| crystal | symmetry | system | theory | remark | result | experiment |
|---|---|---|---|---|---|---|
| WRh₂Cu | I4/mmm | - | BLYP | - | mean atomic volume 14.7 Å³/atom | - |
| Cd₂STe | Pmn2₁ | pressurized to 0.5 GPa | r²SCAN | - | computed band gap 0.84 eV | - |
| OsB₂ (osmium diboride) | P6₃/mmc | - | LDA | - | average DOS within approximately ±0.2 eV of the Fermi level 0.331 states/eV per atom | - |
| Rb₂ZrClI₃Br₂ | Cm | +2% uniaxial strain parallel to [001] | HSE06 | - | computed band gap 2.95 eV | - |
| Mg₂VAs₃ | Cmc2₁ | - | HSE06 | - | enthalpy of formation -0.32 eV per atom | - |
| Al₅N₄As | Imm2 | - | PBEsol | - | bulk modulus B0 128 GPa | - |
| BiO₂ (dibismuth tetroxide) | C2/c | -2.4% uniaxial strain parallel to [100] | r²SCAN | without LO-TO splitting | highest optical phonon frequency at Γ 678 cm^-1 | - |
| γ-Nb₄N₃ | I4/mmm | - | r²SCAN | doubtful | electron-phonon resistivity at 300 K 36.1 micro-ohm cm | NbN0.75 (alloy): resistivity = 109 μΩ cm (300 K) |
| Cd₅BeS₄Se₂ | Pmm2 | - | r²SCAN | - | mean atomic volume 24.3 Å³/atom | - |
| Cs2SrCdCl6 | Fm-3m | -1.6% biaxial strain in the (110) plane | r²SCAN | - | computed minimum direct band gap 5.003 eV | - |
| ZrHfGe₂Sb₂ | P4mm | - | PBEsol | - | average DOS within approximately ±0.2 eV of the Fermi level 0.338 states/eV per atom; Hill-averaged shear modulus GH 84.04 GPa; Young's modulus (Voigt–Reuss–Hill average) 201.2 GPa; elastic stiffness coefficient c11 193.5 GPa; elastic stiffness coefficient c12 70.54 GPa; elastic stiffness coefficient c13 61.45 GPa | - |
| PbGe₅ | Cm | - | MACE-MPA-0 (machine-learned potential) | - | mean atomic volume 26.1 Å³/atom | - |